DFT results

Formula; Method; Remark; Log10 of the desorption rate constant in s⁻¹ (200 °C); Log10 of the desorption rate constant in s⁻¹ (300 °C); Log10 of the desorption rate constant in s⁻¹ (400 °C)
C6H6 adsorbed on the Mo(111) surface; detailed balance with unit sticking on rev-vdW-DF2; this method missed its lab check on binding energies; -4.7; -1.0; 1.5